{"formula": "reaction TiCpCl3(g) + 2 SiHCl3(g) + 2 H2(g) → TiSi(s) + SiCl4(g) + CpH(g) + 5 HCl(g)", "xc": "RPBE//rev-vdW-DF2", "remark": "this method missed its lab check, putting depositions too far uphill", "electronic reaction energy ΔEr [eV]": 4.45, "reaction Gibbs energy at 200 °C with all gaseous species at partial pressures of 1 bar [eV]": 3.19, "reaction Gibbs energy at 300 °C with all gaseous species at partial pressures of 1 bar [eV]": 2.92, "reaction Gibbs energy at 400 °C with all gaseous species at partial pressures of 1 bar [eV]": 2.67}
{"formula": "monoclinic HfO2", "sg": "P21/c", "case": "Sn on Hf's site next to interstitial Cu, charge 0, spin 1/2, about C1 symmetry, nucleus: O with 2 Hf at 2.02 to 2.10 Å and 1 Sn at 2.15 Å, 2.15 Å from the atom with the most spin", "xc": "DD-PBE0 on HSE06 geometries", "remark": "this charge is never the stable one", "¹⁷O isotropic hyperfine coupling constant [MHz]": -83.9, "axial component of the ¹⁷O hyperfine tensor, (A∥ − A_iso)/2 [MHz]": -12.3, "¹⁷O quadrupole coupling constant [MHz]": 1.83, "∫(ρ↑ − ρ↓) dV over the atom's Voronoi cell [electrons]": 0.079}
{"formula": "OH adsorbed on Ir(211) precovered with 1.8 CH2CHCH2 per nm²", "case": "1.09 nm² cell", "xc": "optB88-vdW//rev-vdW-DF2", "remark": "the same calculation in rev-vdW-DF2 missed its lab check on clean surfaces", "energy of formation from H2O(g) and H2(g) [eV]": -0.60, "change in E_ads with respect to the pristine surface (positive = less strongly bound) [eV]": 0.10}
{"formula": "reaction TiBr4* + SiCl3* → TiBr3* + SiBrCl3* on Si/Ti-terminated C54-TiSi2(131) (axes a < b < c)", "xc": "r2SCAN+rVV10//rev-vdW-DF2", "remark": "the same calculation in rev-vdW-DF2 missed its lab check; further bonds break past the saddle; the top lies below the separated reactants or products", "Ea relative to separately adsorbed reactants [eV]": 0.46}
{"formula": "zincblende zinc sulphide", "case": "carbon-for-sulfur substitution (CS)", "xc": "r2SCAN", "remark": "this charge state isn't settled", "net atomic charge of C from Bader analysis, defect charge state +4 [e]": -0.54, "net atomic charge of C from Bader analysis, defect charge state +3 [e]": -0.52, "net atomic charge of C from Bader analysis, defect charge state +2 [e]": -0.70, "net atomic charge of C from Bader analysis, defect charge state 0 [e]": -1.03, "net atomic charge of C from Bader analysis, defect charge state -1 [e]": -1.23, "net atomic charge of C from Bader analysis, defect charge state -2 [e]": -1.40}
{"formula": "gaseous GeF4(NCMe)", "case": "name: (acetonitrile)tetrafluorogermanium", "xc": "ωB97M-V//ωB97X-D3(BJ)", "remark": "not checked against measurements; probably too low, as the hole spreads too widely", "IE_v [eV]": 13.34}
{"formula": "CH3CH(CH3)OH(ads) → CH3C(CH3)OH(ads) + H(ads) on Mo(110) at a N(CH3)2 precoverage of 4.5 nm⁻²", "case": "slab cell with a surface area of 1.12 nm²", "xc": "rev-vdW-DF2", "remark": "this method missed its lab check on clean surfaces' barriers; the layer rearranges into a higher form than its reference, and a lower one may exist; it binds differently on the clean surface", "difference in gas-referenced transition-state energy between the covered and clean surfaces (covered − clean) [eV]": 1.61}
{"formula": "MgCp2 adsorbed on bare GaN(10-10)", "case": "associative (non-dissociative) adsorption at 1.01 nm⁻²", "xc": "r2SCAN+rVV10", "remark": "partly dissociated, with a bond stretched by over 18%", "net Bader charge of the adsorbate [e]": 0.46, "vacuum energy level shift on adsorption [eV]": -0.85}
{"formula": "mono-F-terminated Ge(111), one F per top-layer Ge", "case": "etch step (*Ge)2GeF2 + Br2(g) → (*Ge)GeBrF2 + *GeBr (Br2 breaking the Ge-Ge back bond; once the site has reacted with 1 F2), 1.25 nm² slab cell", "xc": "r2SCAN+rVV10", "remark": "not checked against measurements; a ligand bridges two atoms, which the equation doesn't show; an adsorbed atom starts beneath the surface; other bonds change too", "energy change from the separated reactants to the product [eV]": -1.07}
{"formula": "O absorbed interstitially beneath the Si-terminated (10-11) surface of hexagonal MoSi2", "case": "weakest-bound O at 9.8 atoms/nm² (7/cell), most stable site at 2.15–4.3 Å depth, others still adsorbed", "xc": "rev-vdW-DF2", "remark": "the layer reconstructs the surface, and other reconstructions may be lower", "lowest of the three O normal-mode frequencies in a rigid host [cm-1]": 297, "vibrational wavenumber of O in the frozen host (intermediate mode of three) [cm-1]": 469, "largest of the three oxygen vibration frequencies in the rigid-lattice approximation [cm-1]": 679}
{"formula": "2H-aluminum nitride", "case": "lithium-for-aluminum substitution (LiAl), charge +1, spin 3/2, about C3v symmetry, nucleus: Al with 4 N at 1.87 to 1.91 Å, 3.14 Å from the atom with the most spin, mean of 3 alike", "xc": "PBEsol on HSE06 geometries", "remark": "the isotropic part lacks core polarization", "a_iso(²⁷Al) [MHz]": -3.02, "b(²⁷Al) = (A∥ − A_iso)/2 [MHz]": 0.46}
{"formula": "one Cl atom replacing one O atom in amorphous In-Zn oxide (In:Zn atomic ratio 1:3)", "case": "O site, first-shell Zn at 1.92, 1.96, 1.99 and 2.02 Å in the undefected cell", "xc": "HSE06 (relaxed in HSE06)", "remark": "a learned potential made the glass; not checked against measurements; one site in one model", "Fermi level, counted upwards from the conduction band minimum, at which the ion takes two electrons and parts into a neutral O vacancy and a distant ion (charge +1) [eV]": 1.18}
{"formula": "zincblende gallium arsenide", "case": "oxygen-for-arsenic substitution (OAs), charge +1, C3v symmetry, atom: the defect's O, with 3 Ga as neighbours", "xc": "r2SCAN", "largest principal self-force constant with all other atoms frozen [eV/Å²]": 8.54, "intermediate principal value of the onsite force-constant tensor Φii (all other atoms clamped) [eV/Å²]": 8.52, "minimum principal value of the onsite force-constant tensor Φii (all other atoms clamped) [eV/Å²]": 3.71}
{"formula": "the reaction AlH3I* + Cu* → AlH2I* + CuH* on Al/Cu-terminated η2-CuAl(001) (axes b < c < a)", "xc": "r2SCAN+rVV10//rev-vdW-DF2", "remark": "the same calculation in rev-vdW-DF2 missed its lab check; the saddle is only one stage's, and another may be higher; DFT didn't follow the whole path", "Ea relative to separately adsorbed reactants [eV]": 0.42}
{"formula": "H transfer to the surface (SiH4* → SiH3* + H*) on the Si-terminated CoSi2(111) slab with a preadsorbed Co layer of 5.4 atoms nm⁻²", "case": "slab cell with a surface area of 1.12 nm²", "xc": "harmonic transition-state theory on RPBE//rev-vdW-DF2", "remark": "no saddle was found on the path", "log10 kb (s⁻¹ per site, unit coverages) at 300 °C": 6.5, "log₁₀ of the surface reaction probability per collision from the gas phase at 300 °C": 0.0}
{"formula": "amorphous SiO2 bearing OH, reconstructed and then loaded with 1.4 HCl per square nanometre", "case": "recoil ejection of H2O from the surface, kick to the intact H2O along the outward normal, no covalent anchoring, O sitting 2.30 Å lower than the highest atom, cell area 1.45 nm², 0 K", "xc": "r2SCAN", "remark": "a learned potential made the glass", "mean internal O-H bond length of the group before the kick [angstrom]": 0.97, "O-H distance at its nearest contact with the surface (before the kick) [Å]": 1.60, "Q_Bader(group) before recoil [e]": 0.02, "net Bader charge of the kicked oxygen atom prior to recoil [e]": -1.35}